When Mo on Al's site in Ni2Al3 [P-3m1] (the lowest of the inequivalent sites) is calculated with r2SCAN meta-GGA (remark: not checked against measurements), the Mo impurity formation energy, referenced to bulk Mo and bulk Al is 2.43 eV.
When substitutional tin on the carbon site (Sn(C)) in tantalum hemicarbide (Ta2C) [P-3m1] is calculated with PBEsol on r²SCAN geometries (remark: not checked against measurements), the solution energy of Sn relative to bulk Sn and diamond is 9.16 eV.
We ran PBEsol on r²SCAN geometries on an Rh atom dissolved interstitially in amorphous Na2Si2O5 (total cell charge 0, mean over cells of the lowest-energy site) (remark: not checked against measurements; a learned potential made the glass) and found that its dissolution energy relative to bulk Rh is 3.52 eV and its solution energy relative to a free rhodium atom is -3.16 eV.
When an extra Pd atom in hydrogenated amorphous silicon carbonitride (SiCN:H) with 39% H (charge -1, Fermi level at mid-gap, mean over cells' lowest sites) is calculated with DD-PBE0 on r²SCAN geometries (remark: not checked against measurements; the glass is a bond-switching model), the solution energy relative to a free palladium atom is -0.81 eV.
When F trapped at a vacancy of Ta in Ta5N6 [P63/mcm] (the lowest of the inequivalent Ta sites, F next to 2 Ta and 4 N, including the vacancy's formation, F taken from F2 gas, removed Ta referred to the pure element) is calculated with r2SCAN meta-GGA (remark: not checked against measurements; the real crystal is probably full of vacancies, unlike this ideal one; a site further from the vacancy may bind it more), the E_sol (no ZPE) is -0.57 eV and the zero-point-corrected energy of solution ΔE_sol is -0.52 eV.
When an extra Ni atom in hydrogenated amorphous silicon carbonitride (SiCN:H) with 21% H (charge +3, Fermi level at mid-gap, mean over cells' lowest sites) is calculated with HSE06 on r²SCAN geometries (remark: not checked against measurements; the glass is a bond-switching model; the guest binds to a flaw of the glass in some cells; the glass settled further in some cells; charge or spin leaves the guest in some cells; this method may prefer other sites), the solution energy relative to a free nickel atom is -0.03 eV.
We ran PBEsol on r²SCAN geometries on Sc on Ta's site in TaSi2 [P6222] (rich limits set by the pure elements or spontaneous vacancies, ignoring other compounds) (remark: not checked against measurements) and found that its solution energy of Sc under Ta-rich conditions, relative to bulk Sc is 0.09 eV and its solution energy of Sc under Si-rich conditions, relative to bulk Sc is -1.66 eV.
We ran RPBE on r²SCAN geometries on substitutional cadmium on the titanium site (Cd(Ti)) in titanium monosilicide (TiSi) [Pnma] (chemical-potential range limited by precipitation of the pure elements or by vacancies forming spontaneously, without other compounds as competing phases) (remark: not checked against measurements) and found that its solution energy of Cd under Ti-rich conditions, relative to bulk Cd is 3.73 eV and its solution energy of Cd under Si-rich conditions, relative to bulk Cd is 2.25 eV.
When an K atom dissolved interstitially in amorphous Ru50Zr50 (relaxation started from the biggest holes in the network, averaged over sites) is calculated with r2SCAN meta-GGA (remark: not checked against measurements; a learned potential made the glass), the dissolution energy relative to bulk K is 3.86 eV and the E_sol at the TS of the minimum-barrier hop (vs. bulk K) is 4.97 eV.
When argon at an interstitial site (Ar(i)) in palladium (Pd) [Fm-3m] (preferred site, Ar(g) reference state) is calculated with r²SCAN+rVV10 on rescaled r²SCAN geometries (remark: not checked against measurements; run without spin, though r2SCAN would give the crystal moments; the small cell strains the interstitial, raising its energy), the E_sol (no ZPE) is 8.51 eV and the solution energy with zero-point vibrational energy (ZPVE) evaluated at the r2SCAN level is 8.54 eV.
When phosphorus trapped by the cobalt vacancy in cobalt monosilicide (CoSi) [P213] (P with 6 Co and 4 Si neighbors, one Si leaving its site to form the antisite Si_Co, incl. vacancy formation, μ_P from P2(g), μ_Co from pure Co) is calculated with r²SCAN+rVV10 on rescaled r²SCAN geometries (remark: not checked against measurements), the E_sol (no ZPE) is 2.65 eV and the solution energy with zero-point vibrational energy (ZPVE) evaluated at the r2SCAN level is 2.69 eV.
We ran r2SCAN meta-GGA on substitutional manganese on the titanium site (Mn(Ti)) in titanium diboride (TiB2) [P6/mmm] (remark: not checked against measurements; may not be converged with the cell's size) and found that its Mn impurity formation energy, referenced to bulk Mn and bulk Ti is 2.95 eV.
We ran PBEsol on r²SCAN geometries on interstitial Ti in NbC [Fm-3m] (remark: not checked against measurements; the ideal crystal is unstable in this method) and found that its dissolution energy of Ti, referenced to bulk Ti is 7.61 eV.
We ran r2SCAN meta-GGA on substitutional chromium on the ruthenium site (Cr(Ru)) in ruthenium monosilicide (RuSi) [Pm-3m] (chemical-potential range limited by precipitation of the pure elements or by vacancies forming spontaneously, without other compounds as competing phases) (remark: not checked against measurements; may not be converged with the cell's size) and found that its solution energy of Cr under Ru-rich conditions, relative to bulk Cr is -0.01 eV and its solution energy of Cr under Si-rich conditions, relative to bulk Cr is -0.28 eV.
When substitutional lithium on the rhodium site (Li(Rh)) in rhodium aluminide (RhAl) [Pm-3m] (chemical-potential range limited by precipitation of the pure elements or by vacancies forming spontaneously, without other compounds as competing phases) is calculated with PBEsol on r²SCAN geometries (remark: not checked against measurements), the solution energy of Li under Rh-rich conditions, relative to bulk Li is 1.63 eV and the solution energy of Li under Al-rich conditions, relative to bulk Li is -0.30 eV.
We ran RPBE on r²SCAN geometries on platinum at an interstitial site (Pt(i)) in divanadium nitride (V2N) [P-31m] (remark: not checked against measurements) and found that its dissolution energy of Pt, referenced to bulk Pt is 4.51 eV.
We ran HSE06 on r²SCAN geometries on an extra Co atom in amorphous TeO2 (charge -1, Fermi level at mid-gap, mean over cells' lowest sites) (remark: not checked against measurements; a learned potential made the glass; charge or spin leaves the guest in some cells; an electronic state is unsure) and found that its solution energy relative to a free cobalt atom is -2.96 eV.
We ran PBEsol on r²SCAN geometries on an In atom dissolved interstitially in amorphous TiSi (relaxation started from the biggest holes in the network, averaged over sites) (remark: not checked against measurements; a learned potential made the glass) and found that its dissolution energy relative to bulk In is 1.46 eV.
When an Na atom dissolved interstitially in amorphous Sc2O3 (charge q = +1, EF − E_VBM = Eg/2, mean of the per-cell minimum-energy sites) is calculated with PBEsol on r²SCAN geometries (remark: not checked against measurements; a learned potential made the glass), the dissolution energy relative to bulk Na is -1.02 eV and the solution energy relative to a free sodium atom is -2.17 eV.
When substitutional scandium on the aluminum site (Sc(Al)) in purple plague (AuAl2) [Fm-3m] is calculated with r2SCAN meta-GGA (remark: not checked against measurements), the Sc impurity formation energy, referenced to bulk Sc and bulk Al is -0.17 eV.
We ran r2SCAN meta-GGA on substitutional yttrium on the zirconium site (Y(Zr)) in zirconium disilicide (ZrSi2) [Cmcm] (remark: not checked against measurements) and found that its Y impurity formation energy, referenced to bulk Y and bulk Zr is 0.46 eV.
When Sn on Al's site in V2AlC [P63/mmc] is calculated with RPBE on r²SCAN geometries (remark: not checked against measurements), the Sn impurity formation energy, referenced to bulk Sn and bulk Al is 0.61 eV.
When substitutional lithium on the zirconium site (Li(Zr)) in zirconium diboride (ZrB2) [P6/mmm] is calculated with PBEsol on r²SCAN geometries (remark: not checked against measurements; may not be converged with the cell's size), the Li impurity formation energy, referenced to bulk Li and bulk Zr is 3.29 eV.
When one Cl2 molecule in amorphous SiO2 of ordinary density, built by bond switching (at one cell's lowest site, centred 3.42 Å from the nearest atom of the undisturbed glass, closest contact Cl to O 3.04 Å) is calculated with r²SCAN+rVV10 (remark: not checked against measurements; the glass is a bond-switching model), the insertion energy (from the gas phase, negative when bound) is -0.58 eV and the zero-point energy correction to the solution energy is 0.01 eV.